Computed values

Ba2EuReO6 in Fm-3m, (110) surface, 8.9 Å film | HSE06 (remark: not the ground state) | maximum local spin moment 6.603 μ_B
Ni2CuAl3 (1 1 0) surface in P4/mmm, #123, 4.1 Å thin film | r2SCAN | work function φ 4.8 eV